[r2SCAN+rVV10] tetragonal In3Os (P42/mnm, #136): calculated energy band gap = 0.55 eV
[DFT-PBEsol] monoclinic BaHgI2O2Pb (Cm, #8): transverse acoustic velocity v_T in polycrystalline form = 1.419 km s⁻¹, Debye characteristic temperature from elastic data = 157.9 K
[optPBE-vdW] rhombohedral As2S2Te (R3m, #160): directional harmonic mean hole mass ⟨1/m_h*⟩⁻¹ = 0.494 mₑ
[SevenNet-l3i5 (machine-learned potential)] hexagonal C2CdGaZr4 (P-6m2, #187): volume per atom = 18.0 Å3/atom